Computed values

bare TiN(100), reaction MoF6 → MoF5* + F*, 1.16 nm² cell; r²SCAN+rVV10 (remark: a structure isn't fully relaxed); Bader charge of the reacting Ti atom at the transition state: 1.92 e; Bader charge of the reacting Mo atom at the transition state: 2.20 e; Bader charge of the reacting F atom at the transition state: -0.72 e